{"formula": "Pca2_1 ZrO2 (001) slab in vacuum (6 cation layers)", "case": "polar axis [001], 2 NH3 added to each side of the 27 Å² surface cell, positive and negative refer to the as-cut polarization", "xc": "LDA on r2SCAN+rVV10 geometries", "remark": "not checked against measurements; the film left that phase as it relaxed, and what it became depends on the search; sensitive to the arrangement of H", "vacuum level (VL) offset of the +P face with respect to the −P face [eV]": -1.10}
{"formula": "Pca2_1 Hf0.5Zr0.5O2 (111) slab in vacuum (3 cation layers)", "case": "polar along c, Hf and Zr ordered in alternate layers, positive face with 4 adsorbed H2O minus 1 H⁺, negative face with 4 adsorbed H2O plus 1 H⁺, all per 45 Å²", "xc": "r2SCAN on r2SCAN+rVV10 geometries", "remark": "not checked against measurements; some molecules are loosely bound and turn easily; sensitive to the arrangement of H", "vacuum level (VL) offset of the +P face with respect to the −P face [eV]": 0.85}
{"formula": "Pca2_1 HfO2 (111) slab in vacuum (5 cation layers)", "case": "c-axis polarization, NH-for-O substitution on both sides of the slab (4 per side, cell area 45 Å²)", "xc": "r2SCAN+rVV10", "remark": "not checked against measurements; sensitive to the arrangement of H", "vacuum level (VL) offset of the +P face with respect to the −P face [eV]": -1.62, "ΔIP vs. bare film (bulk VBM reference, mean of both surfaces) [eV]": -1.80}